Formula, Symmetry, System, Functional, c-axis κ_lat at 300 K from first-principles Boltzmann transport (r²SCAN) [W/(m K)]
NaAcS2, R-3m, "temperature: 300, grain: 20", r2SCAN, 1.13